A surface O atom (bonded to Si, and to Ge of the adsorbate; 0.4 Å below the adsorbate-free surface's top heavy atom) beside the adsorbed product of the step Ge-O-H* + HfCl4 → Ge-O-HfCl3* + HCl (earlier: GeCl4 binds at O-H and loses Cl as HCl, then H2O replaces the grafted group's Cl with OH, releasing HCl (three times)) on silanol-terminated SiO2 (α-cristobalite, (101) face) with 4.9 single ≡Si–OH sites per nm² (coverage 0.61 per nm²) was studied in r2SCAN on r2SCAN+rVV10 geometries (remark: the product may have lower forms), where its Bader charge of O (ground state) equals -1.49 e and its Bader charge of O (with the core hole, counting its charge) equals -0.85 e.